compound	space group	system	functional	remark	result
Zn₅CdS₆	R3m, #160	-	PET-OMat-S+D3(BJ) (machine-learned potential)	-	volume 20.3 Å³ per atom
ScY₂Ag	P4/mmm, #123	on the lattice of MgY2Sc	PBEsol	doubtful: it relaxed to a cell whose proportions differ from the given one's by over 8%	resistivity–mean free path product in the basal plane 11.14 10⁻¹⁶ Ω m²; ρλ along the c-axis 20.25 10⁻¹⁶ Ω m²